Computed values

Task: estimate the GGA-PBEsol result for gallium(III) arsenide (+2% [111] uniaxial strain, lateral dimensions fixed).
Answer: strain energy 3.627 meV/atom and longitudinal stress in uniaxial tension (+) or compression (−) 2.714 GPa

Q: What does GGA-PBE give for In2NP (P3m1) ([1-100]–[0001] shear strain: +4.5%)?
A: The strain energy is 3.587 meV/atom and the shear stress is 1.202 GPa.

Task: estimate the GGA-PBE result for AgTlTe (Pnma) (biaxial ε∥ = +1.6%, (001) plane).
Answer: strain energy 1.291 meV/atom and avg. in-plane stress (+ = tension) 0.441 GPa

Task: estimate the r2SCAN meta-GGA result for WTi3Si2Ge2 (Pm) (biaxial ε∥ = -2.4%, (001) plane).
Answer: strain energy 13.46 meV/atom and avg. in-plane stress (+ = tension) -5.910 GPa

Task: estimate the PET-MAD-S 1.6 (machine-learned potential) result for Ti6CN5 (P2/m) ([010]–[100] shear strain: +1.12%).
Answer: strain energy 0.566 meV/atom and shear stress 1.731 GPa

Q: What does PET-OMat-S+D3(BJ) (machine-learned potential) give for Ta2O5 (Cmmm) (+4.5% uniaxial strain along [001])?
A: The strain energy is 54.55 meV/atom and the longitudinal stress in uniaxial tension (+) or compression (−) is 25.96 GPa.

Q: What does PBE+D3(BJ) give for ZrSnS2Se2 (Pm) (+3.6% biaxial strain in the (100) plane, other dimensions held)?
A: The strain energy is 21.72 meV/atom and the avg. in-plane stress (+ = tension) is 3.751 GPa.

Task: estimate the MEAM (force field) result for Co7Cu3 (Amm2) (ε_[010] = -1%, uniaxial).
Answer: strain energy 0.792 meV/atom and longitudinal stress in uniaxial tension (+) or compression (−) -2.253 GPa

Q: What does MACE-MPA-0 (machine-learned potential) give for Hf2TiWO8 (Pmmm) (+2.4% [100] uniaxial strain, lateral dimensions fixed)?
A: The strain energy is 8.205 meV/atom and the longitudinal stress in uniaxial tension (+) or compression (−) is 8.827 GPa.

Task: estimate the MEAM (force field) result for PdNi (R-3m) (ε_[11-20] = -1.5%, uniaxial).
Answer: strain energy 1.798 meV/atom and longitudinal stress in uniaxial tension (+) or compression (−) -3.022 GPa

Task: estimate the DFT-LDA result for ordered Cd0.25Hg0.75Se (P-43m) (biaxial ε∥ = -1%, (001) plane).
Answer: strain energy 0.663 meV/atom and avg. in-plane stress (+ = tension) -0.404 GPa

Task: estimate the SevenNet-0 (machine-learned potential) result for PtPdNi2Si4 (Pm) (biaxial ε∥ = +2%, (010) plane).
Answer: strain energy 2.668 meV/atom and avg. in-plane stress (+ = tension) 1.580 GPa

Q: What does revPBE give for Li2HfMoO6 (R3) (+1.6% biaxial strain in the (0001) plane, other dimensions held)?
A: The strain energy is 5.025 meV/atom and the avg. in-plane stress (+ = tension) is 4.018 GPa.

Q: What does PBE+D3 give for Sn4CuAu3 (P-3m1) (biaxial ε∥ = -1%, (0001) plane) (remark: doubtful: it includes the strain energy of another functional's geometry)?
A: The strain energy is -4.039 meV/atom.

Task: estimate the PET-MAD-S 1.6 (machine-learned potential) result for Cu3CoNi2P3 (Amm2) (biaxial ε∥ = -1%, (010) plane).
Answer: strain energy 1.547 meV/atom and avg. in-plane stress (+ = tension) -2.208 GPa

Q: What does SevenNet-l3i5 (machine-learned potential) give for Co4Pd (Cmcm) (ε_[100] = +3%, uniaxial)?
A: The strain energy is 2.303 meV/atom and the longitudinal stress in uniaxial tension (+) or compression (−) is 1.549 GPa.

Task: estimate the MACE-MPA-0 (machine-learned potential) result for CoNi2Cu2 (R3m) (biaxial ε∥ = -1.5%, (0001) plane).
Answer: strain energy 6.288 meV/atom and avg. in-plane stress (+ = tension) -6.202 GPa

Q: What does GGA-PBEsol give for In2AlAs2Sb (Imm2) (biaxial ε∥ = +1.2%, (010) plane)?
A: The strain energy is 2.471 meV/atom and the avg. in-plane stress (+ = tension) is 1.263 GPa.

Task: estimate the GGA-PBEsol result for Y2ScIn3N6 (C2) (ε_[001] = +1.6%, uniaxial).
Answer: strain energy 2.618 meV/atom and longitudinal stress in uniaxial tension (+) or compression (−) 4.104 GPa

Task: estimate the Buckingham (force field) result for titania(B) (C2/m) (ε_biax = +2.4% in the (001) plane, all other strains zero).
Answer: strain energy 16.96 meV/atom and avg. in-plane stress (+ = tension) 8.820 GPa

Q: What does PET-OMat-S (machine-learned potential) give for Fe6Co6PtNi (P4mm) (+1% biaxial strain in the (100) plane, other dimensions held)?
A: The strain energy is 2.699 meV/atom and the avg. in-plane stress (+ = tension) is 3.619 GPa.

Task: estimate the PET-OMat-S (machine-learned potential) result for a sheet of P (+1.6% uniaxial strain along a shortest lattice vector).
Answer: strain energy 2.488 meV/atom and uniaxial stress (tension positive) 1.329 N/m

Task: estimate the PET-OMat-S (machine-learned potential) result for ReMoO6 (P4/mmm) (+1.6% biaxial strain in the (001) plane).
Answer: strain energy 12.59 meV/atom and avg. in-plane stress (+ = tension) 8.921 GPa

Q: What does Stillinger-Weber (force field) give for 4H-ZnS (P63mc) (-1.6% biaxial strain in the (0001) plane)?
A: The strain energy is 3.970 meV/atom and the avg. in-plane stress (+ = tension) is -2.248 GPa.